Q: What does MACE-MPA-0 (machine-learned potential) give for Hg<sub>3</sub>CdS<sub>2</sub>Te<sub>2</sub> (space group R3m) (uniaxially strained by -1% along [1-100])?
A: The V/N is 31.9 Å³/atom.